cubic Bi₄CoNi₃Zr₄ (space group P-43m) by PBEsol (remark: doubtful) → energy of mixing from ZrNiBi and ZrCoBi in the F-43m structure -3.508 meV/atom